Simulation summary

Crystal, Symmetry, System, Theory, Remark, Result
dissociation of adsorbed Al(N(CH₃)₂) into adsorbed Al and adsorbed N(CH₃)₂ on Al/Rh-terminated RhAl(110), -, -, rev-vdW-DF2, this method puts whole depositions too far uphill, reaction energy for separately adsorbed reactants and products 0.80 eV
amorphous oxide with a metal composition of In:Ga:Zn = 1:3:2, -, "O atom (bonded to 3 In and 1 Zn at 2.03 to 2.26 Å), defect-free, quenched sample 2", LAK on r2SCAN geometries, such values missed their lab check; a learned potential made the glass, NQCC C_Q for ¹⁷O -1.75 MHz
wurtzite ZnO, P63mc, "Al on Zn's site next to a vacancy of Zn, charge 0, spin 1/2, about C1 symmetry, nucleus: Zn with 4 O at 1.93 to 2.00 Å, 2.0 Å from the atom with the most spin", r2SCAN on HSE06 geometries, -, quadrupole coupling constant of ⁶⁷Zn 14.6 MHz; Voronoi spin population of the atom 0.009 electrons
4H-SiC, P63mc, "Ag on C's site, 4H polytype, hexagonal (h) C site, charge +3, no free-carrier scattering, averaged over directions", r2SCAN + T-matrix and Boltzmann transport, this method missed its lab check on dopants that give free carriers; the defect's scattering is probably a little low, "κ_lat(300 K) at a defect concentration of 1×10¹⁷ cm⁻³ 425 W/(m K); κ_ph (T = 300 K, n_def = 1 × 10¹⁸ cm⁻³) 405 W/(m K); κ_lat(300 K) at a defect concentration of 1×10¹⁹ cm⁻³ 329 W/(m K); κ_latt(300 K) at a defect concentration of 1×10²⁰ cm⁻³ 148 W/(m K)"